Simulation summary

β-Si3N4(0001) with 6.0 Cl and 6.0 NH per nm², recoil ejection of NH from the surface, COM kick to NH along the outward normal, E_recoil = 11.86 eV, 2 N-Si bonds to slab, group's N at depth 1.88 Å from topmost atom, A_cell = 1.50 nm², T = 0 K, one run by r2SCAN molecular dynamics → NH kinetic energy perpendicular to the surface at 4.51 fs 9.52 eV, NH kinetic energy perpendicular to the surface at 9.86 fs 5.26 eV, NH kinetic energy perpendicular to the surface at 17.16 fs 2.44 eV, NH kinetic energy perpendicular to the surface at 27.68 fs 1.13 eV, NH kinetic energy perpendicular to the surface at 42.75 fs 0.48 eV, NH kinetic energy perpendicular to the surface at 85.84 fs 0.02 eV